Calculated properties

RPBE + harmonic transition-state theory on rescaled r2SCAN geometries and vibrations predicts that interstitial chlorine diffusion in cubic CoSi (cobalt monosilicide) (space group P2_13, no. 198) (in 1 bar HCl + 1 bar H2, dilute limit assumed, compound phases excluded) (remark: not checked against measurements; the small cell strains the interstitial, raising its energy; the small cell strains the saddle, raising its energy; one saddle of the network is mostly a move of host atoms, with an assumed prefactor; an unconverged hop may be higher; a lower path may have been missed) has a log10 of the permeability in atoms/(m s) (100 °C) of -117.5, a log10 of the permeability in atoms/(m s) (400 °C) of -58.0 and a log10 of the permeability in atoms/(m s) (800 °C) of -30.3.